crystal; space group; case; expt.; theory; remark; calculated minimum vertical band gap [eV]
La2Ti2O7; Cmc21; -; La2Ti2O7 (monoclinic perovskite, P21): band gap = 3.8 eV; r2SCAN; -; 3.423
VPO5; C2/m; +4.5% shear, axes [010] and [100]; -; HSE06; -; 3.571
SnZnSSe; -; two-dimensional crystal; -; LDA; doubtful: the gap is so narrow that the bands may be crossed or inverted; 0.549
NaY2CuS4; Cmcm; ε_[001] = +0.75%, uniaxial; -; PBE0; -; 2.660
WMo3Te8; P-6m2; -; -; HSE06; -; 1.288
MgCdB4C4; P2/m; -; -; PBE; -; 1.051
In3Ga2Al3N8; P3m1; ε_[11-20] = -2.4%, uniaxial; -; PBE; -; 0.382
SnC; R3m; (0001) plane strained biaxially by +1.5%; -; HSE06; -; 1.278